First-principles data

1. ScAu2 (I4/mmm), (001) surface, 4.4 Å film: DFT (PBE) calculated bandgap 0.00 eV
2. (010) beta-ZrSi surface (No. 63), 19.8 Å film: DFT (PBEsol) average DOS within approximately ±0.2 eV of the Fermi level 0.596 states/eV per atom
3. In2GaPAs2 (No. 44): DFT (PBEsol) formation energy from the elements -0.22 eV per atom
4. CuAl5 (P2/m), (001) surface, 6.7 Å film: PW91 average DOS within approximately ±0.2 eV of the Fermi level 0.525 states/eV per atom
5. Mg5Au intermetallic (No. 155), (10-10) surface, 6.2 Å film: DFT-LDA (remark: doubtful: it includes the strain energy of another functional's geometry) surface energy γ 0.94 J/m2
6. ordered Ta0.25Nb0.75N (No. 187), Hf incorporated on the Nb sublattice (Hf_Nb), 1 in 9: r2SCAN+rVV10 (remark: doubtful: it includes the strain energy of another functional's geometry) energy of substitution -0.66 eV
7. (100) Cd2HgSSe2 surface (No. 44), 8.5 Å film: HSE06@PBE calculated min. direct gap 1.888 eV
8. TaNb4Ru5 (C2/m), (100) surface, 6.6 Å film: DFT (PBEsol) average DOS within approximately ±0.2 eV of the Fermi level 0.905 states/eV per atom